DFT results

[r²SCAN] Zr3In2S6 (C2/m), -1.5% biaxial strain in the (010) plane: lattice parameter a = 6.197 Å, unit-cell edge length b = 10.96 Å, unit-cell parameter c = 7.819 Å, density = 4.510 g/cm^3, average nearest-neighbor distance ⟨dNN⟩ = 2.664 Å, shortest S–neighbor distance in the first coordination shell = 2.578 Å
[r²SCAN] LuMg3Te4 (Cmmm, #65): formation energy = -1.03 eV/atom
[rVV10] MgNb3Ir2NiIn2 (Amm2), on the lattice of MgZr3Ir2NiIn2: D(E) averaged from about 0.2 eV below to about 0.2 eV above EF = 0.739 states/eV per atom
[r²SCAN] BaSb3 (P21/c, #14): density = 5.584 g/cm^3, average nearest-neighbor distance ⟨dNN⟩ = 3.030 Å, lattice parameter a = 7.150 Å, unit-cell edge length b = 8.309 Å, unit-cell parameter c = 10.37 Å, angle β between the conventional lattice vectors a and c = 103.9 deg
[PBEsol+SOC] NaPdSb (P63/mmc, #194): calculated energy gap = 0.00 eV
[MS1] V8Cr (I4/mmm): calculated energy gap = 0.00 eV
[r²SCAN] L12 PtNi3 (Pm-3m), +3% uniaxial strain along [110], other dimensions held: net magnetization = 0.71 μB/atom [observed: unstrained PtNi3 (Cu3Au type, Pm-3m): saturation moment per atom = 0.415 μB (0 K, ordered state)]
[GGA-PBEsol] CCo2MgRu (P4/mmm, #123), +1.5% biaxial strain in the (001) plane: out-of-plane strain ε⊥ for the (001) orientation = -0.601 %
[RPA@r²SCAN] AuCu6In (P-6m2, #187): formation energy = -0.04 eV/atom
[MACE-MPA-0 (machine-learned potential)] Ag4Al5Co (P4/mmm, #123): frequency of the lowest Γ-point optical mode (negative values denote imaginary frequencies) = 26.12 cm-1
[GGA-PBEsol] Al4LaO9Sc (Cm, #8): V/N = 10.6 Å³ per atom
[PET-OMat-S (machine-learned potential)] B2FeW2 (P4/mbm, #127): V/N = 10.6 Å³ per atom
[GGA-PBEsol] FeInRuV (F-43m, #216): B0 = 223 GPa
[SevenNet-0 (machine-learned potential)] FeHfTa4 (C2/m, #12) (remark: doubtful: it relaxed to a cell whose proportions differ from the given one's by over 8%): B0 = 168 GPa
[GGA-PBEsol] ClH4InNa2O4 (P4/nmm, #129): V/N = 13.1 Å³ per atom
[WC] Ag2CrSe2F (Pmmn), spins ferromagnetic: net magnetization = 0.50 μB/atom